{"formula": "fluorinated monoclinic HfO₂(-111) surface with 18.3 F atoms per nm²", "case": "recoil ejection of HfF from the surface, outward normal recoil direction for the entire HfF unit, held by 4 Hf-O and 4 Hf-F bonds to the surface, Hf 2.02 Å below the uppermost atom, 1.31 nm² slab at 0 K", "xc": "r²SCAN", "pre-kick mean Hf-O bond length to the surface [Å]": 2.35, "pre-kick mean Hf-F bond length to the surface [Å]": 2.21, "initial Hf-F bond length within the group [Å]": 1.88, "pre-recoil total Bader charge of the fragment [e]": 2.09, "Bader charge on the kicked Hf atom before the kick [e]": 2.74, "mean Bader charge on the bonded F neighbors before the kick [e]": -0.74}